Compound	Space group	System	Functional	Remark	Result
SnPb2Se2Te	P3m1	-	r2SCAN	doubtful: it includes the strain energy of another functional's geometry	formation enthalpy -0.5 eV per atom
Hf5N6Nb	C2/m	+2% strain along [100], no Poisson relaxation	PBEsol	-	mean nearest-neighbour distance 2.224 angstrom; shortest center-to-vertex distance in the N coordination polyhedron 2.198 angstrom; d_max from N to its first coordination shell 2.318 angstrom
CuAu-ordered AsGa2P	P-4m2	uniaxial strain ∥ [001]: -0.5%	PBEsol	doubtful	εs 14
IrO3Ti	R3c	-	SevenNet-l3i5 (machine-learned potential)	without LO-TO splitting	highest optical phonon frequency at Γ 607 1/cm